Neutral Sc on the Al site (site 2 of 2) in ScIn2Al2N5 (space group Cm, #8) (30-atom cell) was studied in r²SCAN+rVV10, where its computed largest spacing between adjacent energy levels near the Fermi level equals 2.284 eV and its computed gap between the highest occupied and lowest unoccupied levels equals 2.284 eV.

MgCd3PdPtCu6 (space group R3m) was studied in GGA-PBEsol, where its E_form equals -0.18 eV per atom.